Within r2SCAN, Lu2BeO4 (No. 62) is found to have a magnetization M of 0.00 μ_B/atom.
Within r2SCAN, Zr2Zn2Al (Cmmm) is found to have a heat of formation of -0.43 eV per atom.
Within r2SCAN+D4, CuSbS3 (R-3) is found to have a heat of formation of -0.24 eV per atom.
Mg2RuSn (No. 216) was studied in r2SCAN, where its theoretical density equals 6.42 g/cm3, its energy relative to the most stable decomposition products equals 157 meV/atom, its cohesive energy E_c equals 3.29 eV per atom and its DOS at the Fermi level equals 0.59 per eV per atom.
Within r2SCAN+rVV10, CrO(PO4) (No. 62) is found to have a computed energy band gap of 1.44 eV.
Within HSE06, NdCu3S3 (No. 162) (remark: 4f levels left out) is found to have a computed energy band gap of 2.05 eV.
Within r2SCAN, Er5Rh2O12 (No. 12) is found to have a bulk modulus K of 175 GPa.
wurtz-stannite Cu2ZnSiS4 was studied in r2SCAN, where its theoretical density equals 4.04 g/cm3, its energy relative to the most stable decomposition products equals -15 meV/atom and its cohesive energy E_c equals 3.89 eV per atom. In the lab, Cu2ZnSiS4 (Pmn21) shows a density of 3.94 g/cm³ (orthorhombic).
Sr2CuGeSi2(011) (No. 69) was studied in r2SCAN, where its γ_surf equals 1.01 J/m².
Within r2SCAN, Sc2Ni4Ga3(11-20) (No. 166) is found to have a γ_surf of 1.43 J/m².
Within r2SCAN, YCrO3(100) (No. 62) is found to have a γ_surf of 1.76 J/m².
Within HSE06, SnP2Se6 (No. 146) is found to have a computed energy band gap of 1.53 eV.
CaHf(AsO4)2 (C2/m) was studied in G0W0 from r2SCAN, where its computed minimum direct G0W0 band gap without excitonic effects equals 6.73 eV.
K2MnCr2S6 (No. 12) was studied in HSE06, where its computed energy band gap equals 1.26 eV.
Within r2SCAN, Pd5Hg2In (No. 139) is found to have a modulus of rigidity (G) of 41 GPa and a modulus of elasticity of 113 GPa.
CdAl4Sb4S (No. 160) was studied in HSE06, where its mean atomic volume equals 28.6 Å^3/atom.
Within isotropic Eliashberg theory in PBEsol, with spin-orbit coupling, NiAs-type ScTe (P63/mmc) is found to have an isotropic Eliashberg T_c with SOC of 0.1 K.
SmAlH6 (R-3m) was studied in DD-RSH-CAM (remark: 4f levels left out), where its computed energy band gap equals 3.51 eV.
Pd2InGa (No. 194) was studied in r2SCAN, where its modulus of rigidity (G) equals 45 GPa and its modulus of elasticity equals 122 GPa.
The (110) surface of Ag2HgSnTe2Se2 (C2) was studied in r2SCAN+rVV10, where its γ_surf equals 0.34 J/m².
Mg4CdTe5 (No. 82) was studied in an independent-particle absorption spectrum (r2SCAN, shifted to G0W0's gap), where its computed absorption onset relative to the band gap equals 0.02 eV, its refractive-index anisotropy at 589 nm equals 0.000 and its refractive index at 589 nm equals 2.35.
Within G0W0 with spin-orbit coupling, Ti3GeO8 (No. 10) is found to have a computed energy band gap of 3.38 eV.
MnAlF5 (Cmcm) was studied in HSE06, where its heat of formation equals -3.38 eV per atom.
Within r2SCAN+rVV10, Sr2AlNbO6 (No. 225) is found to have a highest AO figure of merit for longitudinal acoustic waves of 0.14 10⁻¹⁵ s³/kg, a Brillouin figure (n⁷p²/ρv)_max of 14.0 10⁻⁹ m² s/kg, an orientation-averaged dn/dp of 0.15 10⁻³ per GPa and a stress-optical constant C_max of 2.10 per TPa.